Simulation summary

With r2SCAN-D4//ωB97X-D3(BJ), we obtain for the product complex (PC) for ZrHF3 + H2 → ZrH2F2 + HF (protolysis, gas phase) (spin-zero state) (remark: not checked against measurements) a relative enthalpy ΔH at 298 K (isolated reactants taken as zero) of 194.3 kJ mol⁻¹.